Crystal; Symmetry; System; Functional; Energy of formation [eV]
hexagonal InGa2P3; P6_3mc, no. 186; neutral In-site vacancy, relative to the pure elements, supercell of 36 atoms; MACE-MPA-0+D3(BJ) (machine-learned potential); 2.6